Computed values

## SnSi2N4 [Cc, monoclinic], substitutional C on the N site (C_N) (site 2 of 4), 1 in 16
GGA-PBEsol results
substitution energy: 3.02 eV